Calculated properties

Sc3HgC in Pm-3m | r2SCAN meta-GGA | width of the energy window where the principal components of Re ε differ in sign 0.00 eV | CIE 1976 a,b chroma 9 | L* 74 | CIELAB red–green component -3 | b* -8 | minimum plasma energy over polarizations 2.51 eV